Computed values

At the rev-vdW-DF2//r²SCAN+rVV10 level, the reaction [C4H9S]* + Mo(CO)6 → [C4H9S]Mo(CO)5* + CO at a full inhibitor layer of butanethiol (bound by BuSH → C4H9S* + ½ H2; 5.6 per nm²), less one molecule per cell, on pristine TiN(100) (1.78 nm² cell) (remark: not checked against measurements; the reference layer relaxed to a lower form) shows a reaction energy (from the separated reactants to the adsorbed products) of 1.64 eV and a reaction energy (from the separated reactants to the separated products) of 1.34 eV.
According to rev-vdW-DF2//r²SCAN+rVV10, the reaction Ru(C6H6)(chd·H)* + H2 → RuH(C6H6)* + chd·H2 on amorphous HfO2 with 6.7 OH per nm², carrying the product of O-H* + Ru(C6H6)(chd) → O-Ru(C6H6)(chd·H)* (1.19 nm² cell) (remark: not checked against measurements; one patch of a glass that a learned potential made; other bonds change too) has a reaction energy (from the separated reactants to the adsorbed products) of 0.26 eV, a reaction energy (from the separated reactants to the separated products) of 0.70 eV and a desorption energy of the gaseous product of 0.45 eV.
According to transition-state theory on HSE06-D3(BJ)//r²SCAN+rVV10, the reaction O-H* + Ir(MeCp)(chd) → O-Ir(chd)* + MeCpH (Ir(MeCp)(chd) = (1,3-cyclohexadiene)(methylcyclopentadienyl)iridium) on SiOCH model surface of methylated a-SiO2 (2.8 Si-CH3/nm², 1.4 OH/nm²) (1.45 nm² cell, gas at 10 Pa) (remark: r2SCAN+rVV10 missed its lab check on sticking probabilities; one patch of a glass that a learned potential made; the slab may have a lower form) has a Arrhenius activation energy of the reaction from the adsorbed state (250 °C) of 1.59 eV, a log10 of the rate constant of the reaction from the adsorbed state in s⁻¹ (250 °C) of -2.6, a log10 of the reverse rate constant in s⁻¹ (250 °C) of 7.6 and a log10 of the reaction probability per collision (250 °C) of -13.7.
At the optB88-vdW//r²SCAN+rVV10 level, the reaction Hf(OtBu)4 → Hf(OtBu)3* + OtBu* (Hf(OtBu)4 = tetrakis(tert-butoxo)hafnium) at a full inhibitor layer of butanethiol (bound by BuSH → C4H9S* + ½ H2; 6.1 per nm²), less one molecule per cell, on W (110), bare (1.48 nm² cell) (remark: not checked against measurements; a surface atom is drawn up, over an unknown barrier; from a constrained structure, not a true saddle; the reference layer relaxed to a lower form) shows a transition-state energy (relative to the separated reactants) of 5.35 eV, an activation barrier (from the adsorbed state) of 6.69 eV and a shift of the transition-state energy by the inhibitor (inhibited less uninhibited surface, each at its best site) of 7.77 eV.